Relaxed structures from a DFT study of the aqueous cleavage of the Hf-O bond of HfF3-OHf(OH)3 (a cluster model of HfO2) by F⁻; 3 further explicit waters

They can include metastable forms and fragments. Learned potentials proposed many of the starting structures.

The reactants' complex (4 F, 9 H, 2 Hf and 7 O atoms, charge -1, singlet), relaxed in B3LYP-D4 in a continuum of water:
22
pbc="F F F"
O -1.342 -1.209 -1.741
Hf -0.738 -1.489 0.173
O 0.99 -2.364 -0.574
O -1.377 -2.935 1.407
O 0.24 -0.039 1.11
Hf 1.6 1.371 0.715
F 0.955 2.841 1.903
F 2.983 0.862 2.066
F 2.843 2.522 -0.402
F -2.284 1.921 -0.432
O 0.135 2.064 -0.823
O -2.651 -0.303 0.587
O 2.464 -0.21 -0.649
H -2.045 -0.592 -1.987
H 1.445 -3.066 -0.086
H -2.061 -3.596 1.232
H -0.891 2.014 -0.667
H 0.322 2.868 -1.331
H -2.555 0.644 0.188
H -2.868 -0.187 1.525
H 2.863 -0.019 -1.51
H 1.973 -1.097 -0.704

The products' complex (4 F, 9 H, 2 Hf and 7 O atoms, charge -1, singlet), relaxed in B3LYP-D4 in a continuum of water:
22
pbc="F F F"
O -1.244 1.365 -0.518
Hf -0.892 1.241 1.509
O 1.229 1.29 0.702
O -0.209 2.722 2.714
O -2.796 1.44 2.117
Hf 1.046 -2.071 -1.559
F 0.856 -2.19 0.466
F 1.207 -1.877 -3.556
F -0.183 -3.654 -1.801
F 2.719 -3.154 -1.465
O -0.909 -0.961 -1.623
O -0.599 -0.616 2.174
O 1.863 -0.178 -1.292
H -2.111 1.695 -0.798
H 1.951 1.234 1.346
H 0.677 3.097 2.612
H -1.744 -1.445 -1.529
H -1.04 -0.044 -1.201
H -3.322 2.244 2.222
H -0.074 -1.232 1.621
H 1.495 0.702 -0.098
H 2.079 0.392 -2.043

An intermediate (4 F, 9 H, 2 Hf and 7 O atoms, charge -1, singlet), relaxed in B3LYP-D4 in a continuum of water:
22
pbc="F F F"
O 1.779 -1.683 2.292
Hf 1.397 -0.257 0.915
O 3.035 -0.511 -0.233
O 2.09 1.331 1.941
O 0.296 1.069 -0.43
Hf -1.621 1.2 -1.482
F -3.436 1.353 -2.329
F -0.692 1.693 -3.195
F -1.668 3.147 -0.926
F -2.477 0.646 0.307
O -0.649 -0.181 1.973
O 0.345 -1.807 -0.359
O -1.437 -0.844 -1.905
H 1.189 -2.032 2.972
H 3.125 -1.217 -0.888
H 1.997 2.263 1.701
H -1.411 0.114 1.408
H -0.938 -0.983 2.436
H -0.014 -2.574 0.111
H -0.387 -1.475 -1.001
H 0.787 1.904 -0.496
H -1.308 -1.156 -2.813

An intermediate (4 F, 9 H, 2 Hf and 7 O atoms, charge -1, singlet), relaxed in B3LYP-D4 in a continuum of water:
22
pbc="F F F"
O 0.073 -0.756 2.858
Hf 0.554 -0.703 0.88
O 0.115 1.601 1.091
O 1.171 -2.637 0.792
O -1.208 -0.854 -0.003
Hf -2.321 0.044 -1.414
F -2.739 -1.691 -2.356
F -3 1.062 -3.054
F -1.873 1.896 -0.594
F -4.091 0.062 -0.477
O 2.611 0.027 1.786
O 1.525 -0.038 -0.85
O -0.376 0.209 -2.539
H 0.372 -0.183 3.576
H -0.638 1.829 0.483
H 1.311 -3.087 -0.053
H 3.4 -0.03 1.222
H -0.177 1.858 1.979
H 2.213 0.64 -0.864
H 0.454 0.163 -1.934
H 2.87 -0.338 2.648
H -0.246 0.927 -3.177

A reactant or product on its own (3 F, 3 H, 2 Hf and 4 O atoms, singlet), relaxed in B3LYP-D4 in a continuum of water:
12
pbc="F F F"
O 0.57 2.279 -0.109
Hf -0.566 0.738 -0.627
O -0.339 0.314 -2.553
O -2.47 1.109 -0.211
O 0.005 -0.851 0.437
Hf 1.151 -1.967 1.503
F 2.471 -0.81 2.366
F 2.003 -3.261 0.305
F 0.029 -2.851 2.841
H 0.276 3.171 0.126
H 0.057 0.878 -3.232
H -3.187 1.251 -0.846
